Calculated properties

When ThCo9Si2 (I41/amd) is calculated with r²SCAN, the states at Fermi level with spin-orbit coupling is 0.68 per eV per atom.